Simulation summary

Calculations on a regular Hf-O bond near the interface of amorphous HfO2 on amorphous SiO2 (2.1 Å into the amorphous HfO2 from interface 1, total charge 0, reaction: among the atoms of Hf-O + H2O, a step that breaks Hf-O, Hf-O, Hf-O and O-H and forms Hf-O, Hf-O, Hf-O, Hf-O, Hf-O and O-H) with HSE06 + transition-state theory with a kT/h prefactor (remark: one path at one site in one model; a more direct path may be much lower; not checked against measurements) yield a common logarithm of the forward rate coefficient in s⁻¹, with zero-point correction, at 125 °C of -14.8, a common logarithm of the forward rate coefficient in s⁻¹, with zero-point correction, at 400 °C of -3.3, a log10 of the backward rate constant in s⁻¹, including ZPE correction, at 125 °C of 4.3 and a log10 of the backward rate constant in s⁻¹, including ZPE correction, at 400 °C of 8.0.